{"formula": "amorphous InGaZnO₄ (a-InGaZnO₄)", "case": "Ga atom (bonded to 4 O at 1.82 to 1.87 Å), quenched structure 2, no defects", "xc": "HSE06 on r²SCAN geometries", "remark": "such values missed their lab check; a learned potential made the glass", "⁷¹Ga NMR quadrupolar coupling parameter C_Q [MHz]": 26.8}